Computed values

Calculations on (2,4-dimethylpentadienyl)(ethylcyclopentadienyl)ruthenium adsorbed on bare RuO2(110) (coverage 0.85 per nm², intact) with vdW-DF2 (remark: partly dissociated, with a bond stretched by over 18%) yield a min. d(C–O), adsorbate C to surface O of 1.44 Å.